crystal; symmetry; case; theory; remark; unpaired electrons (charge 0); unpaired electrons (charge -1)
ZnAu2F8; P21/c; antisite zinc on the gold sublattice; r2SCAN with HSE06 band edges; further charges may be stable; 1; 0.00